PBEsol predicts that Nb substituting for Ca in CaF2 (Fm-3m) (5% Nb) (remark: doubtful: the cell isn't fully relaxed) has a calculated maximum gap around the Fermi energy of 5.721 eV and a calculated highest occupied to lowest unoccupied eigenvalue gap of 0.082 eV. Experimentally, undoped CaF2 (fluorite, Fm-3m) has a band gap of 12.0 eV.